DFT results

diamond cubic Si, sulfur-bismuth pair (S_Si–Bi_Si), charge 0, spin 1/2, about Cs symmetry, nucleus: Si with 4 Si at 2.36 to 2.37 Å, 5.87 Å from the atom with the most spin, mean of 2 alike by DD-PBE0 on HSE06 geometries (remark: probably depends on the cell's size; the isotropic part lacks core polarization) -> Si-29 contact hyperfine constant -19.8 MHz, axial component b of the ²⁹Si hyperfine tensor (A∥ = a + 2b) -0.45 MHz
zinc-blende GaP [F-43m], interstitial Ga, net spin 0 μB at charge +3 and 1 μB at charge +2 by DFT-r2SCAN (remark: one charge would lose its carrier to a band; such barriers missed their lab check, and real ones can be far lower) -> classical hole capture barrier at charge +2 from the configuration coordinate diagram 0.05 eV, Marcus barrier for valence-band hole capture by the +2 charge state 0.05 eV
baddeleyite-type HfO2, tin-fluorine pair (Sn_Hf–F_O), charge 0, spin 1/2, on the O site with 3 Hf at a mean 2.08 Å, about C1 symmetry, nucleus: O with 3 Hf at 2.09 to 2.20 Å, 2.55 Å from the atom with the most spin by r2SCAN on HSE06 geometries (remark: this charge is never the stable one; in a test radical the isotropic part was over 25% off the all-electron value) -> Fermi contact hyperfine coupling a_iso of ¹⁷O -56.7 MHz, axial component of the ¹⁷O hyperfine tensor, (A∥ − A_iso)/2 -9.33 MHz
uncoated MgO(100) substrate, ordered monolayer of the alcohol C4H10O (R-OH → RO* + H*, R = butyl, H* on a surface anion), grafting density 3.79 molecules/nm², 1 per simulation cell by BEEF-vdW on rev-vdW-DF2 geometries (remark: this kind of calculation missed its lab check; such changes were mostly too negative; protons moved, so the layer isn't quite the equation's product) -> WF shift vs. uncoated substrate (flat-band vacuum-level step) -0.36 eV
gaseous BCl2(NiPr2), name: dichloro(diisopropylamino)borane by PBE0-D3(BJ)//ωB97X-D3(BJ) (remark: not checked against measurements; the ion is at best metastable) -> anion VDE 1.53 eV
reaction MoO2(acac)2* + O* → MoO2(CH3C(O)CHC(CH2)O)(acac)* + OH* on Mo(321) precovered with 7.8 O per nm², 1.67 nm² cell, acac: acetylacetonate by optB88-vdW//rev-vdW-DF2 (remark: the same calculation in rev-vdW-DF2 missed its lab check on clean surfaces' barriers; the layer rearranges into a higher form than its reference, and a lower one may exist; no saddle, and the path may rise further) -> barrier along the proposed path, relative to the separately adsorbed reactants 1.43 eV
reaction Si2Cl6* → 2 SiCl3* on Si-terminated C54-TiSi2(111) precovered with 3.3 (Cp) per nm², lateral cell area: 1.82 nm² by rev-vdW-DF2 (remark: this method missed its lab check on clean surfaces' barriers; only an estimate, as no saddle converged) -> transition-state energy relative to the adsorbed reactant 2.25 eV, apparent activation energy relative to the gas-phase reactant 1.69 eV
reaction Ir(EtCp)(cod)* + O* → Ir(cod)* + cyclo[C(CH2CH3)(O)CHCHCHCH]* on Ir(100), cod: 1,5-cyclooctadiene by r2SCAN+rVV10//rev-vdW-DF2 (remark: the same calculation in rev-vdW-DF2 missed its lab check; the path may rise further; only an estimate, as no saddle converged) -> transition-state energy relative to the separately adsorbed reactants 0.37 eV
α-cristobalite SiO2(101) with 4.9 single silanols per nm², band of the rock of CH2 bonded to C and N (mixed with the rock of CH3 bonded to C; the higher in wavenumber of 2 such; one mode per cell) at the reacting site after the step O-SiMe3* + SiH2(NEt2)2 → O-SiH2(NEt2)* + SiMe3(NEt2) (earlier: SiMe3(NMe2) binds at O-H and loses NMe2 as HNMe2), 1.6 nm² cell by r2SCAN+rVV10 (remark: such values missed their lab check in r2SCAN+rVV10; the product may have lower forms) -> vibrational frequency in the harmonic approximation 1220 cm^-1
the reaction HI* → H* + I* on Ru(0001) precovered with 1.3 cod per nm², 1.59 nm² cell, cod: 1,5-cyclooctadiene by optB88-vdW//rev-vdW-DF2 (remark: the same calculation in rev-vdW-DF2 missed its lab check on clean surfaces' barriers; the saddle is mainly another motion than the bond's breaking) -> transition-state energy relative to the adsorbed reactant 0.22 eV, reverse activation barrier from the separately adsorbed products 2.56 eV
(111)-oriented TiN with one NH on every N site of the next growth layer, F atom (in F4S, which has no bond to the surface; bonded to S; one of 2 alike) of reacted SF6 (split into F4S (with no bond to the surface) and 2 × F (on Ti)), adsorbed at an areal density of 1.08/nm² by r2SCAN ΔSCF on r2SCAN+rVV10 geometries (remark: not checked against measurements; an idealized termination; other products may be lower; a charge-transfer final state, so the main line may lie higher) -> F 1s BE shift (after adding the work function of the surface without adsorbates, reference: F attached to S in SF6 vapor) -4.80 eV, electronic relaxation part of the work-function-corrected fluorine 1s XPS shift vs. F attached to S in SF6 vapour (Φ of the adsorbate-free surface added) -3.12 eV
bare h-La2O3(0001), C atom (bonded to H and 2 C, and to La of the surface) of intact adsorbed acetylacetone (enol), adsorbed at an areal density of 0.83/nm² by r2SCAN on r2SCAN+rVV10 geometries (remark: at best metastable, as a reacted form is lower) -> initial-state Bader charge of C (no core hole) -0.07 e